Calculated properties

Task: estimate the DFT (PBEsol) result for BeSiAs2 (Pna21).
Answer: electron effective mass 0.33 m_e